Compound & Case & Functional & Remark & Trap energy E$_T$ − E$_V$ for the +1/-1 transition, with respect to the GaAs valence band [eV] \\
\hline
H interstitial near the interface of pseudomorphic Al$_{0.25}$Ga$_{0.75}$As with GaAs(001) & 5.6 Å into the Al0.25Ga0.75As from interface 1, bonded to 1 As + 1 Ga at charge +1, bonded to 1 Al at charge -1 & r2SCAN meta-GGA & one site in one model; the same calculation in HSE06 missed its lab check & 0.47 \\